LaSnSb [Cmcm]
functional: r²SCAN+rVV10
field gradient Vzz (La): 5.03 ×10²¹ V/m²
field gradient's asymmetry (La): 0.21
quadrupole coupling size (La): 25.1 MHz
highest NQR line (La): 5.35 MHz
field gradient Vzz (Sn): -17.0 ×10²¹ V/m²
field gradient's asymmetry (Sn): 0.01

intermetallic Mg$_2$VRh$_3$ [Cmmm]
functional: DFT-r2SCAN
field gradient Vzz (V): 0.93 ×10²¹ V/m²
field gradient's asymmetry (V): 0.18
quadrupole coupling size (V): 1.16 MHz
highest NQR line (V): 0.249 MHz

Cd$_3$BeTe$_4$ (cadmium beryllium telluride) [P$\bar{4}$3m]
functional: r²SCAN+rVV10
field gradient Vzz (Cd): 5.15 ×10²¹ V/m²
field gradient's asymmetry (Cd): 0.00
field gradient Vzz (Be): 0.00 ×10²¹ V/m²
field gradient Vzz (Te): 5.06 ×10²¹ V/m²
field gradient's asymmetry (Te): 0.00

Cs$_4$NaCd$_3$F$_{12}$ (cesium sodium cadmium fluoride) [Im$\bar{3}$m]
functional: DFT-r2SCAN
field gradient Vzz (Cs): -1.54 ×10²¹ V/m²
field gradient's asymmetry (Cs): 0.00
quadrupole coupling size (Cs): 0.127 MHz
highest NQR line (Cs): 0.027 MHz
field gradient Vzz (Na): 0.00 ×10²¹ V/m²
field gradient Vzz (Cd): -4.89 ×10²¹ V/m²